Simulation summary

Calculations on Zn(0001) on La2SiO5(−101) (X1 oxyorthosilicate structure) with r²SCAN+rVV10 with HSE06 band edges yield an electron barrier height of 2.47 eV.
With r2SCAN, we obtain for AuAs2 [No. 205] an enthalpy of formation of 0.0 eV atom⁻¹.
With r²SCAN+rVV10, we obtain for I41/amd Sn(100) on Pm-3m ThRh3(110), fit 2 an ideal work of separation of 3.56 J/m², a shortest interatomic distance across the interface of 2.60 angstrom and a V_CPD of -0.219 eV.
With r²SCAN+rVV10, we obtain for the rhombohedral lithium cobalt oxide (10-14)/orthorhombic perovskite barium titanate (100) interface an ideal work of separation of 2.59 J/m², a shortest interatomic distance across the interface of 1.94 angstrom and an interface dipole barrier of -0.244 eV.
With r²SCAN+rVV10 with HSE06 band edges, we obtain for monoclinic HZO(001) [ferroelectric hafnia (100)] deposited on cubic argon(100) a valence band step from the substrate to the film of 2.64 eV and a conduction band step from the substrate to the film of -2.05 eV.
With r²SCAN+rVV10, we obtain for scandium(0001) on anti-rutile-structured dititanium nitride (101) an ideal work of separation of 3.22 J/m², a work of adhesion (capped at twice the metal surface energy) of 3.00 J/m², an angle of contact of 0 degrees and an interfacial separation of 1.69 angstrom.
Calculations on the aluminum arsenide/indium phosphide heterojunction, coherently strained to (001)-oriented In0.25Ga0.75As with HSE06+SOC yield a conduction band step from the first layer to the second layer of -0.313 eV, a valence band step from the second layer to the first layer of -0.117 eV, a calculated band gap of the first layer of 1.84 eV and a calculated band gap of the second layer of 1.41 eV.
With r²SCAN+rVV10, we obtain for the orthorhombic Ti9Se2(010)/orthorhombic barium bromide (100) interface (remark: this method failed a lab check: work of separation) an ideal work of separation of 0.681 J/m².
Calculations on ML gallium selenide in contact with zirconium silicon selenide with r²SCAN+rVV10 with HSE06 band edges (remark: this method failed a lab check: a barrier's change between two contacts, against spectra) yield an electron barrier height of 1.60 eV and a hole barrier height of 1.39 eV.
Calculations on tetragonal tin dioxide (100) deposited on cubic barium oxide (100) with r²SCAN+rVV10 with HSE06 band edges yield a valence band step from the substrate to the film of -2.72 eV and a conduction band step from the substrate to the film of -3.09 eV.
Calculations on the 3C-Ag(100)/rutile-type ruthenium dioxide (110) interface with r²SCAN+rVV10 yield an ideal work of separation of 1.43 J/m², a shortest interatomic distance across the interface of 2.09 angstrom and a V_CPD of -1.23 eV.
With r2SCAN, we obtain for Ag2GaAlS4 [I-4] an enthalpy of formation of -0.8 eV atom⁻¹.
Calculations on the Fe2P-type palladium silicide (11-21)/wurtzite-derived Zn2PN3(100) interface with r²SCAN+rVV10 yield a shortest interatomic distance across the interface of 1.80 angstrom and an interface dipole barrier of 1.18 eV.
Calculations on the cubic K2Pt(110)/cubic silicon(110) interface, coincidence cell 2 with r²SCAN+rVV10 yield an ideal work of separation of 1.66 J/m², a shortest interatomic distance across the interface of 2.37 angstrom and an interface dipole barrier of -2.65 eV.
With r2SCAN, we obtain for gold/AlGaAs2(001) an interfacial energy γ of 0.478 J/m².
Calculations on CuAu-I-type platinum manganese (001) on top of cubic platinum diphosphide (100) with r²SCAN+rVV10 with HSE06 band edges (remark: this method failed a lab check: a barrier's change between two metals on one substrate) yield an electron barrier height of 1.03 eV and a hole barrier height of 0.730 eV.